Calculated properties

Within r2SCAN meta-GGA, the 189Os Mössbauer spectrum of UOs2Si2 (space group I4/mmm) is found to have an Os Mössbauer isomer shift with respect to the ¹⁸⁹Ir source of 0.00 mm/s, a nuclear quadrupole coupling constant of osmium of 5.54 mm/s, an electric field gradient (EFG) V_zz at osmium nuclei of 7.78 ×10²¹ V/m² and an EFG asymmetry parameter η at the Os site of 0.18. The 189Os Mössbauer parameters of Ca2Os2Ge2C (space group C2/m) was studied in r2SCAN meta-GGA, where its Os Mössbauer isomer shift with respect to the ¹⁸⁹Ir source equals -0.32 mm/s, its nuclear quadrupole coupling constant of osmium equals -4.04 mm/s, its electric field gradient (EFG) V_zz at osmium nuclei equals -5.68 ×10²¹ V/m² and its EFG asymmetry parameter η at the Os site equals 0.20. The 189Os Mössbauer parameters of Os2NBr8 (space group C2/m) was studied in r2SCAN+rVV10, where its Os Mössbauer isomer shift with respect to the ¹⁸⁹Ir source equals -0.09 mm/s, its nuclear quadrupole coupling constant of osmium equals -7.99 mm/s, its electric field gradient (EFG) V_zz at osmium nuclei equals -11.2 ×10²¹ V/m² and its EFG asymmetry parameter η at the Os site equals 0.51. The 189Os Mössbauer parameters of CeOs4P12 (space group Im-3) was studied in r2SCAN meta-GGA, where its Os Mössbauer isomer shift with respect to the ¹⁸⁹Ir source equals -0.03 mm/s, its nuclear quadrupole coupling constant of osmium equals 11.36 mm/s, its electric field gradient (EFG) V_zz at osmium nuclei equals 16.0 ×10²¹ V/m² and its EFG asymmetry parameter η at the Os site equals 0.00. The 189Os Mössbauer parameters of FeOs2Be3 (space group P6_3/mmc) was studied in r2SCAN meta-GGA, where its Os Mössbauer isomer shift with respect to the ¹⁸⁹Ir source equals -0.24 mm/s, its nuclear quadrupole coupling constant of osmium equals 4.84 mm/s, its electric field gradient (EFG) V_zz at osmium nuclei equals 6.80 ×10²¹ V/m² and its EFG asymmetry parameter η at the Os site equals 0.00. Within r2SCAN meta-GGA, the 189Os Mössbauer parameters of filled skutterudite YOs4P12 is found to have an Os Mössbauer isomer shift with respect to the ¹⁸⁹Ir source of -0.05 mm/s, a nuclear quadrupole coupling constant of osmium of 15.72 mm/s, an electric field gradient (EFG) V_zz at osmium nuclei of 22.1 ×10²¹ V/m² and an EFG asymmetry parameter η at the Os site of 0.00. The 189Os Mössbauer spectrum of CsOsRhP2 (space group I-4m2) was studied in r2SCAN meta-GGA, where its Os Mössbauer isomer shift with respect to the ¹⁸⁹Ir source equals 0.19 mm/s, its nuclear quadrupole coupling constant of osmium equals 12.47 mm/s, its electric field gradient (EFG) V_zz at osmium nuclei equals 17.5 ×10²¹ V/m² and its EFG asymmetry parameter η at the Os site equals 0.00. Within r2SCAN meta-GGA, the 189Os Mössbauer parameters of LaOsSi (space group P4/nmm) is found to have an Os Mössbauer isomer shift with respect to the ¹⁸⁹Ir source of -0.07 mm/s, a nuclear quadrupole coupling constant of osmium of 11.73 mm/s, an electric field gradient (EFG) V_zz at osmium nuclei of 16.5 ×10²¹ V/m² and an EFG asymmetry parameter η at the Os site of 0.00. The 189Os Mössbauer parameters of Sc3OsC4 (space group Immm) was studied in r2SCAN meta-GGA, where its Os Mössbauer isomer shift with respect to the ¹⁸⁹Ir source equals -0.05 mm/s, its nuclear quadrupole coupling constant of osmium equals 30.15 mm/s, its electric field gradient (EFG) V_zz at osmium nuclei equals 42.3 ×10²¹ V/m² and its EFG asymmetry parameter η at the Os site equals 0.21.